reaction Ru(acac)3* + H* → Ru(acac)2* + Hacac* on Ru(0001) precovered with 7.5 H per nm², 1.59 nm² cell, Hacac: acetylacetone (enol), acac: acetylacetonate
functional: rev-vdW-DF2
remark: the barrier may be too low, as DFT didn't follow the whole path; DFT didn't follow the whole path
r(Ru···O) of the scissile bond in the transition structure: 2.13 Å
transition-state O–H distance for the bond being formed: 1.36 Å
modulus of the imaginary harmonic frequency of the transition structure on a rigid slab: 1360 1/cm
net charge on the adsorbate at the saddle point (Bader partitioning): -1.24 e
zero-point energy correction to the forward activation energy: -0.08 eV